Calculated properties

When the reaction Ru(chd)(CO)3 → C9H7O3Ru* + H* (by C-H scission, on the surface's metal atoms; Ru(chd)(CO)3 = tricarbonyl(1,3-cyclohexadiene)ruthenium) at a full inhibitor layer of ethanol (bound by EtOH → C2H5O* + ½ H2; 6.7 per nm²) on clean TiN(100) surface (1.78 nm² surface unit cell, gas-phase pressure of 10 Pa) is calculated with transition-state theory on rev-vdW-DF2//r²SCAN+rVV10 (remark: not checked against measurements; from a constrained structure, not a true saddle; its electronic state is in doubt; the final products' energy is unknown; with estimated vibrations), the log10 of the net rate per site in s⁻¹, ignoring competing reactions (150 °C) is -40.0, the log10 of the net rate per site in s⁻¹, ignoring competing reactions (250 °C) is -32.7 and the log10 of the net rate per site in s⁻¹, ignoring competing reactions (350 °C) is -27.8.

When the reaction Hf(NMe2)4 → C8H23HfN4* + H* (by C-H scission; Hf(NMe2)4 = tetrakis(dimethylamido)hafnium) at a full inhibitor layer of (dimethylamino)dimethyl(octyl)silane (bound by SiMe2(nOct)(NMe2) → SiC12H28N* + ½ H2; 1.9 per nm²), less one molecule per cell, on bare Ru(0001) slab (1.57 nm² surface unit cell, gas-phase pressure of 10 Pa) is calculated with transition-state theory on r²SCAN+rVV10 (remark: not checked against measurements; an unconfirmed saddle; the inhibitors move aside, over an unknown barrier; the reference layer relaxed to a lower form; with estimated vibrations), the Arrhenius activation energy of the reaction from the adsorbed state (250 °C) is 0.50 eV, the log10 of the prefactor of the reaction from the adsorbed state in s⁻¹ (250 °C) is 8.6, the log10 of the rate constant of the reaction from the adsorbed state in s⁻¹ (250 °C) is 3.8, the log10 of the reverse rate constant in s⁻¹ (250 °C) is 7.7 and the log10 of the reaction probability per collision (250 °C) is -4.5.

We ran rev-vdW-DF2//r²SCAN+rVV10 on the reaction C2H5* → C2H4 + H* at a full inhibitor layer of iodoethane (bound by EtI → C2H5* + I*; 2.6 per nm²) on bare Mo(110) slab (slab cell with a surface area of 1.54 nm²) (remark: r2SCAN+rVV10 missed its lab check on layers' densities and losses) and found that its activation barrier is 0.29 eV, its reaction energy (to the adsorbed products) is 0.00 eV, its reaction energy (to the separated products) is 1.07 eV and its desorption energy of the gaseous product is 1.07 eV.

When HfCl4 adsorbed on a full inhibitor layer of hexafluoroacetylacetone (enol) (bound by Hhfac + OH* → C5HO2F6* + H2O; 2.5 per nm²), less one molecule per cell, on a-HfO2 with an OH site density of 6.7 sites/nm² (1.19 nm² surface unit cell, gas-phase pressure of 10 Pa) is calculated with transition-state theory on optB88-vdW//r²SCAN+rVV10 (remark: not checked against measurements; one patch of a glass that a learned potential made; the reference layer relaxed to a lower form; with estimated vibrations), the log10 of the equilibrium fractional coverage by the intact molecule, ignoring reactions (250 °C) is -0.1.

When the reaction Hf(NMe2)4 → C8H23HfN4* + H* (by C-H scission; Hf(NMe2)4 = tetrakis(dimethylamido)hafnium) at a full inhibitor layer of acetone (bound by acetone → C3H5O* + ½ H2; 4.7 per nm²), less one molecule per cell, on bare W(110) (1.48 nm² cell) is calculated with r²SCAN+rVV10, the reacting C-H distance at the transition state is 1.64 Å, the reacting H-W distance at the transition state is 1.82 Å and the reacting C-W distance at the transition state is 2.60 Å.

When MoCl5 adsorbed on a full inhibitor layer of 3-hexyne (bound by hexyne + H* → C6H11*; 2.7 per nm²), less one molecule per cell, on amorphous WO3 slab with a surface OH density of 4.1 per nm², modeling the native oxide on tungsten (slab cell with a surface area of 1.46 nm²) is calculated with r²SCAN+rVV10 (remark: one patch of a glass that a learned potential made), the shortest distance from the molecule's Mo to the surface's O is 2.35 Å, the height of the precursor's Mo above the undisturbed layer's top heavy atom is -2.0 Å and the net Bader charge of the adsorbed molecule is -0.10 e.

When the reaction O-H* + AsH3 → O-AsH2* + H2 (with that O pulled off the surface in the product's settled form, so that the unit has no bond to the surface) on amorphous Al2O3 with 7.2 OH per nm² (1.11 nm² cell, gas at 10 Pa) is calculated with transition-state theory on ωB97M-V//r²SCAN+rVV10 (remark: not checked against measurements; a product has no bond to the surface, and might desorb; includes a surface proton's move; one patch of a glass that a learned potential made; the slab has a lower form), the log10 of the rate constant of desorption of the gaseous product in s⁻¹ (250 °C) is 12.9.

When tricarbonyl(trimethylenemethane)ruthenium adsorbed on a full inhibitor layer of phenol (bound by phenol → C6H5O* + H*; 1.7 per nm²), less one molecule per cell, on amorphous Si3N4, surface groups: 4.3 NH2/nm² + 4.3 NH/nm² (slab cell with a surface area of 1.16 nm²) is calculated with transition-state theory on HSE06-D3(BJ)//r²SCAN+rVV10 (remark: not checked against measurements; one patch of a glass that a learned potential made; the slab has a lower form; with estimated vibrations), the Arrhenius activation energy of molecular desorption (250 °C) is 0.72 eV, the log10 of the rate constant of molecular desorption in s⁻¹ (150 °C) is 8.9, the log10 of the rate constant of molecular desorption in s⁻¹ (250 °C) is 10.6 and the log10 of the rate constant of molecular desorption in s⁻¹ (350 °C) is 11.7.

When tricarbonyl(trimethylenemethane)ruthenium adsorbed on a full inhibitor layer of pyridine (bound by pyridine → C5H4N* + H*; 2.0 per nm²) on amorphous MoO3 with 4.1 OH per nm² (a model of molybdenum's native oxide) (1.46 nm² cell) is calculated with transition-state theory on rev-vdW-DF2//r²SCAN+rVV10 (remark: not checked against measurements; a structure isn't fully relaxed; one patch of a glass that a learned potential made; with estimated vibrations), the Arrhenius activation energy of molecular desorption (250 °C) is 0.63 eV, the log10 of the rate constant of molecular desorption in s⁻¹ (150 °C) is 10.0, the log10 of the rate constant of molecular desorption in s⁻¹ (250 °C) is 11.5 and the log10 of the rate constant of molecular desorption in s⁻¹ (350 °C) is 12.4.

We ran transition-state theory on ωB97M-V//r²SCAN+rVV10 on the reaction O-H* + Ru(tmm)(CO)3 → O-Ru(CO)3(tmm·H)* (Ru(tmm)(CO)3 = tricarbonyl(trimethylenemethane)ruthenium) at a full inhibitor layer of (dimethylamino)dimethyl(3,3,3-trifluoropropyl)silane (bound by SiMe2(C2H4CF3)(NMe2) + H* → SiC5H10F3* + C2H7N; 2.1 per nm²), less one molecule per cell, on a-SiO2 with an OH site density of 4.1 sites/nm² (1.45 nm² surface unit cell, gas-phase pressure of 10 Pa) (remark: not checked against measurements; one patch of a glass that a learned potential made; the product can fall back, so it assumes a further step that takes 1 s; the slab has a lower form; with estimated vibrations) and found that its log10 of the net rate per site in s⁻¹, ignoring competing reactions (150 °C) is -9.5, its log10 of the net rate per site in s⁻¹, ignoring competing reactions (250 °C) is -8.1 and its log10 of the net rate per site in s⁻¹, ignoring competing reactions (350 °C) is -8.5.

When H2 adsorbed on a full inhibitor layer of pyridine (bound by pyridine → C5H4N* + ½ H2; 4.2 per nm²) on bare Pt(111) slab (slab cell with a surface area of 1.67 nm²) is calculated with RPBE//r²SCAN+rVV10 (remark: r2SCAN+rVV10 missed its lab check on layers' densities and losses), the molecular adsorption energy (negative if bound) is 0.08 eV.

We ran rev-vdW-DF2//r²SCAN+rVV10 on the reaction O-H* + Hf(NMe2)4 → O-Hf(NMe2)3* + HNMe2 (Hf(NMe2)4 = tetrakis(dimethylamido)hafnium) at a full inhibitor layer of (dimethylamino)trimethylsilane (bound by SiMe3(NMe2) + H* → SiC3H9* + C2H7N; 2.5 per nm²), less one molecule per cell, on amorphous Si2N2O functionalized with NH2 at 1.7/nm², OH at 3.4/nm² and NH at 3.4/nm² (slab cell with a surface area of 1.18 nm²) (remark: not checked against measurements; its edge-sharing tetrahedra may be unusually reactive; one patch of a glass that a learned potential made; the slab has a lower form) and found that its transition-state energy (relative to the separated reactants) is 0.02 eV, its activation barrier (from the adsorbed state) is 0.77 eV, its shift of the transition-state energy by the inhibitor (inhibited less uninhibited surface, each at its best site) is 1.16 eV, its reaction energy (from the separated reactants to the adsorbed products) is -0.96 eV and its reaction energy (from the separated reactants to the separated products) is -0.43 eV.